DFT results

formula & case & method & remark & result \\
\hline
amorphous Al$_2$O$_3$ with a surface OH density of 7.2 nm⁻² & Ta atom (bonded to 5 F, and to 3 O of the surface) of intact adsorbed TaF5, coverage 0.90 × 10¹⁴ cm⁻² & PBEsol ΔSCF on r2SCAN+rVV10 geometries & its lab check passed, but had no case like this; one small patch, and a learned potential made the glass; the surface is metastable, as it has a lower form; its calibration, in a metal, may not carry over; a bond of the surface opens; less sure for a transition metal in a compound & Ta 4f7/2 BE (vs. E$_{vac}$ of the adsorbate-free surface, one-point calibration to experiment) 32.00 eV \\
adsorbate-free cubic-phase TaN(100) with structural distortion & surface Ta atom (bonded to 5 N, and to S of the adsorbate; 0.6 Å below the adsorbate-free surface's top heavy atom) beside intact adsorbed EtSH, coverage 0.65 × 10¹⁴ cm⁻² & RPBE ΔSCF on r2SCAN+rVV10 geometries & its lab check passed, but had no case like this; the thin slab distorts; the surface is metastable, as it has a lower form; the slab is probably too thin, so it may be 0.4 eV off; its calibration, in a metal, may not carry over & Fermi-referenced Ta 4f7/2 XPS binding energy calibrated to a single measured peak 23.75 eV \\
bare amorphous InGaZnO4 & Ta atom (in C8H24N4Ta; bonded to 4 N, and to O of the surface) of the adsorbed product of the step Ta(NMe2)5 → Ta(NMe2)4* + NMe2*, coverage 0.86 per nm² & r2SCAN ΔSCF on r2SCAN+rVV10 geometries & its lab check passed, but had no case like this; one small patch, and a learned potential made the glass; its calibration, in a metal, may not carry over; the product may have lower forms; less sure for a transition metal in a compound & Ta 4f7/2 BE (vs. E$_{vac}$ of the adsorbate-free surface, one-point calibration to experiment) 30.77 eV \\
gaseous tantalum pentafluoride (TaF5) & Ta atom (bonded to 5 F), isolated gas-phase molecule & HSE06 ΔSCF on r2SCAN+rVV10 geometries & its lab check passed, but lacked some of these elements; its calibration, in a metal, may not carry over; less sure for a transition metal in a compound & binding energy E$_b$ of the tantalum 4f7/2 level with respect to the vacuum level on a scale anchored to one measured peak 36.14 eV \\
gaseous tantalum pentaiodide (TaI5) & Ta atom (bonded to 5 I), isolated gas-phase molecule & PBEsol ΔSCF on r2SCAN+rVV10 geometries & its lab check passed, but lacked some of these elements; its calibration, in a metal, may not carry over; less sure for a transition metal in a compound & binding energy E$_b$ of the tantalum 4f7/2 level with respect to the vacuum level on a scale anchored to one measured peak 31.78 eV \\
(101)-oriented α-cristobalite SiO$_2$ with a single-silanol surface concentration of 4.9 × 10¹⁴ cm⁻² & Ta atom (bonded to 5 F, and to O of the surface) of intact adsorbed TaF5, coverage 0.61 × 10¹⁴ cm⁻² & r2SCAN ΔSCF on r2SCAN+rVV10 geometries & its lab check passed, but had no case like this; its calibration, in a metal, may not carry over; less sure, as electrons probably drifted into a level that the hole pulls down; less sure for a transition metal in a compound & Ta 4f7/2 BE (vs. E$_{vac}$ of the adsorbate-free surface, one-point calibration to experiment) 34.66 eV \\
bare Ta(110) surface & surface Ta atom (bonded to H and 10 Ta, and to S of the adsorbate; 0.1 Å above the adsorbate-free surface's top heavy atom) beside reacted EtSH (split into C2H5S (on Ta) and H (on Ta)), coverage 0.81 × 10¹⁴ cm⁻² & r2SCAN ΔSCF on r2SCAN+rVV10 geometries & its lab check passed, but had no case like this; other products may be lower & Fermi-referenced Ta 4f7/2 XPS binding energy calibrated to a single measured peak 22.20 eV; binding energy offset of the tantalum 4f7/2 photoemission peak from the substrate's own peak 0.64 eV; initial-state term of ΔE$_B$(Ta 4f7/2) relative to the substrate line 0.73 eV; Ta 4f7/2 final-state shift vs. the substrate line -0.09 eV \\
β-Si3N4(0001) with 6.0 NH2 and 6.0 NH per nm² & Ta atom (in C6H20N4Ta; bonded to 4 N, and to N of the surface) of the adsorbed product of the step N-Ta(NMe2)4* + NH3 → N-Ta(NH2)(NMe2)3* + HNMe2 (earlier: Ta(NMe2)5 binds at N-H and loses NMe2 as HNMe2), coverage 0.67 per nm² & PBEsol ΔSCF on r2SCAN+rVV10 geometries & its lab check passed, but had no case like this; its calibration, in a metal, may not carry over; the product may have lower forms; less sure for a transition metal in a compound & Ta 4f7/2 BE (vs. E$_{vac}$ of the adsorbate-free surface, one-point calibration to experiment) 28.21 eV \\
Si(100)-(2×1):H,OH with one of each on every dimer and all OH along the same edge of the row & Ta atom (bonded to 5 N, and to O of the surface) of intact adsorbed Ta(NMe2)5, coverage 0.85 × 10¹⁴ cm⁻² & HSE06 ΔSCF on r2SCAN+rVV10 geometries & its lab check passed, but had no case like this; its calibration, in a metal, may not carry over; less sure for a transition metal in a compound & Ta 4f7/2 BE (vs. E$_{vac}$ of the adsorbate-free surface, one-point calibration to experiment) 28.92 eV \\
gaseous (tert-butylimido)tris(ethylmethylamido)tantalum (Ta(NtBu)(NEtMe)3) & Ta atom (bonded to 4 N), isolated gas-phase molecule & HSE06 ΔSCF on r2SCAN+rVV10 geometries & its lab check passed, but lacked some of these elements; its calibration, in a metal, may not carry over; less sure for a transition metal in a compound & binding energy E$_b$ of the tantalum 4f7/2 level with respect to the vacuum level on a scale anchored to one measured peak 28.83 eV \\
bare Mo(110) surface & Ta atom (in Cl3Ta; bonded to 3 Cl, and to 4 Mo of the surface) of reacted TaCl5 (split into Cl3Ta (on Mo) and 2 × Cl (on Mo)), coverage 0.89 × 10¹⁴ cm⁻² & RPBE ΔSCF on r2SCAN+rVV10 geometries & its lab check passed, but had no case like this; its calibration, in a metal, may not carry over; other products may be lower; less sure for a transition metal in a compound & Fermi-referenced Ta 4f7/2 XPS binding energy calibrated to a single measured peak 23.45 eV \\
hydroxylated ($\bar{1}$11) face of monoclinic-phase HfO$_2$ bearing 2.3 terminal and 2.3 bridging OH groups per square nanometer & Ta atom (in Cl4Ta; bonded to 4 Cl, and to 2 O of the surface) of the adsorbed product of the step O-H* + TaCl5 → O-TaCl4* + HCl, coverage 0.76 × 10¹⁴ cm⁻² & HSE06 ΔSCF on r2SCAN+rVV10 geometries & its lab check passed, but had no case like this; its calibration, in a metal, may not carry over; the product may have lower forms; less sure for a transition metal in a compound & Ta 4f7/2 BE (vs. E$_{vac}$ of the adsorbate-free surface, one-point calibration to experiment) 31.58 eV \\